DFT results

According to HSE06 on r2SCAN geometries, Sn_Ga at the Ga core of the Frank partial bounding an intrinsic stacking fault in GaAs (F-43m) (b = 1/3⟨111⟩, line direction ⟨110⟩, stacking fault on (111), lowest-energy core structure found, one defect per 16.0 Å of dislocation line) (remark: the same calculation in r2SCAN missed its lab check in Si; includes the potential of a charged line, which depends on the cell) has a binding energy to the dislocation (positive if they attract, charge +1) of 0.43 eV. At the r2SCAN on PBEsol geometries level, Ar_Mo at the 71° mixed 1/2⟨111⟩ dislocation in Mo (Im-3m) (b = 1/2⟨111⟩, ξ ∥ ⟨111⟩, (110) glide plane, defect repeated periodically every 8.1 Å along the line) (remark: this method missed its lab check in other metals) shows a binding energy to the dislocation (positive if they attract) of 2.27 eV. According to dielectric-dependent r2SCAN hybrid on r2SCAN geometries, Ge replacing C at the 90° Lomer dislocation in C (Fd-3m) (Burgers vector 1/2⟨110⟩, line along ⟨110⟩, glide plane (001), core structure: 5/7 ring, one defect per 10.1 Å of line) (remark: the same calculation in r2SCAN missed its lab check in Si; the crystal between the cell's cores is strongly sheared) has a binding energy to the dislocation (positive if they attract, charge 0) of 5.62 eV. At the HSE06 on r2SCAN geometries level, germanium on the silicon sublattice at the Si core of a basal 90° Shockley partial in SiC (P63mc) (4H polytype, Burgers vector 1/3⟨1-100⟩, line along ⟨11-20⟩, glide plane (0001), core structure: glide set, with the double-period reconstruction, one defect per 12.3 Å of line) (remark: the same calculation in r2SCAN missed its lab check in Si) shows a binding energy to the dislocation (positive if they attract, charge 0) of 0.26 eV. According to GGA-PBEsol, Co replacing Ta at a ⟨100⟩ dislocation of edge character in Ta (Im-3m) (b = ⟨100⟩, line direction ⟨011⟩, slip plane (011), defect spacing of 9.3 Å along the line) (remark: the same calculation in r2SCAN missed its lab check) has a binding energy to the dislocation (positive if they attract) of 1.79 eV. According to r2SCAN on RPBE geometries, Rh substituting for Co at the basal ⟨a⟩ edge dislocation in Co (P63/mmc) (Burgers vector b = 1/3⟨11-20⟩, dislocation line ∥ ⟨1-100⟩, glide plane (0001), defect spacing along the line 8.7 Å) (remark: this method missed its lab check in other metals; this method wrongly puts fcc cobalt below hcp) has a binding energy to the dislocation (positive if they attract) of 0.13 eV. At the dielectric-dependent r2SCAN hybrid on r2SCAN geometries level, Zn_i at the 30° Al-core Shockley partial in AlSb (F-43m) (Burgers vector 1/6⟨112⟩, line along ⟨110⟩, glide plane (111), core structure: glide set, with its core atoms paired along the line, one defect per 17.5 Å of line) (remark: the same calculation in r2SCAN missed its lab check in Si) shows a binding energy to the dislocation (positive if they attract, charge 0) of 0.48 eV. According to r²SCAN, Cr substituting for Si at an undissociated 60° dislocation in Si (Fd-3m) (Burgers vector 1/2⟨110⟩, line along ⟨110⟩, glide plane (111), core structure: glide set, with a 5/7 ring and its core atoms paired along the line, one defect per 15.4 Å of line) (remark: this method missed its lab check; the clean dislocation would itself be charged) has a binding energy to the dislocation (positive if they attract, charge 0) of 1.13 eV. According to r²SCAN, substitutional Ni on the B site at a perfect screw dislocation in BN (F-43m) (b = 1/2⟨110⟩, line direction ⟨110⟩, lowest-energy core structure found, one defect per 10.2 Å of line) (remark: this method missed its lab check in Si) has a binding energy to the dislocation (positive if they attract, charge -1) of 2.07 eV and a binding energy to the dislocation (positive if they attract, charge 0) of 1.88 eV. At the RPBE on PBEsol geometries level, Ag-site Ir impurity at the edge dislocation (b = 1/2⟨110⟩) in Ag (Fm-3m) (b = 1/2⟨110⟩, ξ ∥ ⟨112⟩, (111) glide plane, defect repeated periodically every 9.9 Å along the line) (remark: the same calculation in r2SCAN missed its lab check) shows a binding energy to the dislocation (positive if they attract) of 0.03 eV. At the r2SCAN on PBEsol geometries level, substitutional Ir on the Al site at the 1/2⟨110⟩ 60° dislocation in Al (Fm-3m) (b = 1/2⟨110⟩, ξ ∥ ⟨110⟩, (111) glide plane, defect repeated periodically every 8.5 Å along the line) (remark: this method missed its lab check) shows a binding energy to the dislocation (positive if they attract) of 0.29 eV. According to HSE06 on r2SCAN geometries, N interstitial at a threading edge dislocation in AlN (P63mc) (Burgers vector 1/3⟨11-20⟩, line along [0001], glide plane (1-100), core structure: 4 ring, one defect per 10.0 Å of line) (remark: the same calculation in r2SCAN missed its lab check in Si; may include the metastable core's own relaxation) has a binding energy to the dislocation (positive if they attract, Fermi level 0.5 eV above the valence band) of 5.55 eV and a binding energy to the dislocation (positive if they attract, Fermi level 3.72 eV above the valence band) of 5.33 eV. At the dielectric-dependent r2SCAN hybrid on r2SCAN geometries level, V_P at an undissociated perfect screw dislocation in InP (F-43m) (Burgers vector 1/2⟨110⟩, line along ⟨110⟩, core structure: glide set, reconstructed with a double period, one defect per 16.7 Å of line) (remark: the same calculation in r2SCAN missed its lab check in Si; may include the metastable core's own relaxation) shows a binding energy to the dislocation (positive if they attract, charge +1) of 1.64 eV. According to r²SCAN, Cr on Ge's site at the perfect screw dislocation in Ge (Fd-3m) (Burgers vector 1/2⟨110⟩, line along ⟨110⟩, core structure: glide set, reconstructed with a double period, one defect per 16.1 Å of line) (remark: this method missed its lab check in Si) has a binding energy to the dislocation (positive if they attract, Fermi level 0.05 eV above the valence band) of 0.92 eV and a binding energy to the dislocation (positive if they attract, Fermi level 0.15 eV above the valence band) of 1.02 eV. According to r²SCAN, Si on Ga's site at the Sb core of the 30° Shockley partial in GaSb (F-43m) (Burgers vector 1/6⟨112⟩, line along ⟨110⟩, glide plane (111), core structure: glide set, with its core atoms paired along the line, one defect per 17.3 Å of line) (remark: this method missed its lab check in Si; includes the potential of a charged line, which depends on the cell) has a binding energy to the dislocation (positive if they attract, charge +1) of 0.05 eV. At the r²SCAN level, interstitial Cu at the Ga-core 90° Lomer dislocation in GaP (F-43m) (Burgers vector 1/2⟨110⟩, line along ⟨110⟩, glide plane (001), core structure: 5/7 ring, one defect per 15.4 Å of line) (remark: this method missed its lab check in Si; may be much too strong, as the cell's other dislocations add to the shear; includes the potential of a charged line, which depends on the cell; the crystal between the cell's cores is strongly sheared) shows a binding energy to the dislocation (positive if they attract, charge +1) of 1.04 eV. At the r²SCAN level, Ag_i at the 30° Zn-core Shockley partial in ZnS (F-43m) (Burgers vector 1/6⟨112⟩, line along ⟨110⟩, glide plane (111), core structure: glide set, unreconstructed, one defect per 15.2 Å of line) (remark: this method missed its lab check in Si; includes the potential of a charged line, which depends on the cell) shows a binding energy to the dislocation (positive if they attract, charge +1) of 0.22 eV and a binding energy to the dislocation (positive if they attract, charge -1) of 2.96 eV. According to HSE06 on r2SCAN geometries, In_Cd at the Te core of the 30° Shockley partial dislocation in CdTe (F-43m) (1/6⟨112⟩ Burgers vector, ⟨110⟩ line direction, (111) glide plane, lowest-energy core among those tried, defects 18.5 Å apart along the line) (remark: the same calculation in r2SCAN missed its lab check in Si; includes the potential of a charged line, which depends on the cell) has a binding energy to the dislocation (positive if they attract, Fermi level 0.82 eV above the valence band) of 0.52 eV and a binding energy to the dislocation (positive if they attract, Fermi level 1.46 eV above the valence band) of 0.52 eV. According to GGA-PBEsol, Nb-site Bi impurity at the edge dislocation (b = 1/2⟨111⟩) in Nb (Im-3m) (b = 1/2⟨111⟩, ξ ∥ ⟨112⟩, (110) glide plane, defect repeated periodically every 8.0 Å along the line) (remark: the same calculation in r2SCAN missed its lab check in other metals) has a binding energy to the dislocation (positive if they attract) of 0.34 eV. According to r2SCAN on PBEsol geometries, substitutional Re on the Pt site at the 1/2⟨110⟩ 60° dislocation in Pt (Fm-3m) (b = 1/2⟨110⟩, ξ ∥ ⟨110⟩, (111) glide plane, defect repeated periodically every 8.3 Å along the line) (remark: this method missed its lab check in other metals; only the best place tried, as it's hardly bound or is repelled) has a binding energy to the dislocation (positive if they attract) of -0.03 eV. According to r²SCAN, the Al vacancy at the As core of the 30° Shockley partial in AlAs (F-43m) (Burgers vector 1/6⟨112⟩, line along ⟨110⟩, glide plane (111), core structure: glide set, with its core atoms paired along the line, one defect per 16.1 Å of line) (remark: this method missed its lab check in Si) has a binding energy to the dislocation (positive if they attract, charge 0) of 1.12 eV. At the r²SCAN level, Sc replacing Ga at an edge-type threading dislocation with an a-type Burgers vector in GaN (P63mc) (Burgers vector 1/3⟨11-20⟩, line along [0001], glide plane (1-100), core structure: 5/7 ring, one defect per 10.4 Å of line) (remark: this method missed its lab check in Si) shows a binding energy to the dislocation (positive if they attract, Fermi level 1.14 eV above the valence band) of 1.00 eV and a binding energy to the dislocation (positive if they attract, Fermi level 1.99 eV above the valence band) of 1.16 eV. According to dielectric-dependent r2SCAN hybrid on r2SCAN geometries, interstitial Cu at the perfect screw dislocation in ZnSe (F-43m) (b = 1/2⟨110⟩, line direction ⟨110⟩, lowest-energy core structure found, one defect per 16.0 Å of line) (remark: the same calculation in r2SCAN missed its lab check in Si; the core shifts or is rebuilt, so it depends on the defects' spacing) has a binding energy to the dislocation (positive if they attract, charge +1) of 0.98 eV.